DFT results

Within PBEsol, a (10-11)-oriented hexagonal close-packed Ni surface (5.6 Å thick) is found to have a net spin moment of 0.68 Bohr magnetons per atom. A Rh dopant on a Nb site (Rh_Nb) in 2H-NbS₂ (1/8 substitution) was studied in r2SCAN+D3(BJ), where its D(E) averaged from about 0.4 eV below to about 0.4 eV above E_F equals 0.420 states/eV per atom. A freestanding sheet of monoclinic In₄S₃Se₃ [Pm, #6] (1L) was studied in r2SCAN+D3(BJ)-ATM+SOC (remark: doubtful), where its VBM depth below vacuum equals 5.20 eV. a (110)-oriented cubic MgYScAl surface [F-43m, #216] (7.5 Å thick) was studied in vdW-DF3-opt2, where its D(E) averaged from about 0.2 eV below to about 0.2 eV above E_F equals 0.897 states/eV per atom. a (001)-oriented triclinic CrAu₈Ag₂ surface [P-1, #2] (22.7 Å thick) was studied in PBEsol (remark: not the ground state), where its net spin moment equals 0.36 Bohr magnetons per atom. rhombohedral SnSe₂ [R-3m, #166] was studied in rVV10, where its D(E) averaged from about 0.2 eV below to about 0.2 eV above E_F equals 0.276 states/eV per atom and its Fermi-surface average of v_F equals 2.782 10⁵ m/s. monoclinic Ag₂CuIn₄ [C2/m, #12] was studied in r2SCAN+rVV10+SOC (remark: doubtful: it includes the strain energy of another functional's geometry), where its ΔE_f equals -0.03 eV/atom. Within PBEsol, an Y dopant on a Hf site (Y_Hf) (site 2 of 3) in trigonal Hf₃TaAl₂C₂ [P3m1, #156] (1/12 substitution) is found to have a substitution energy E_sub of 1.37 eV. Within PET-MAD-S 1.6 (machine-learned potential), neutral H in an interstitial position (Hᵢ) in tetragonal Mg₉InSn₂ [P4/mmm, #123] (24-site supercell, all Δμ = 0 relative to the elemental phases) is found to have a formation energy of 0.25 eV. Within PBEsol, a S dopant on a P site (S_P) in tetragonal CeRu₂P₂ [I4/mmm, #139] (1/10 substitution) is found to have a substitution energy E_sub of 0.94 eV. Within LDA, a neutral Sr interstitial (Srᵢ) in rhombohedral Sr₂IrZn [R3m, #160] (28-site supercell, all Δμ = 0 relative to the elemental phases) (remark: doubtful: it includes the strain energy of another functional's geometry) is found to have a formation energy of 1.17 eV. Within PBEsol, a neutral Hf antisite on the Pt site (Hf_Pt) (site 2 of 4) in tetragonal HfPt₉Sn₂ [P4/mmm, #123] (24-site supercell) is found to have a D(E) averaged from about 0.4 eV below to about 0.4 eV above E_F of 0.384 states/eV per atom.